- AlB₃P₄ (Cm), biaxially strained by +1.6% in the (010) plane: HSE06 hybrid DFT theoretical minimum direct band gap 1.478 eV
- Ga7PSb6 (I-4m2): HISS theoretical minimum direct band gap 1.129 eV